First-principles data

Within r²SCAN, the (100) facet of Ni6SiS2 (I4mm, #107) (6.9 Å thin film) is found to have a mean nearest-neighbor separation of 2.190 angstrom, a separation of the film's two opposite outermost atomic planes of 5.812 angstrom and a closest atom–atom distance of 2.091 angstrom.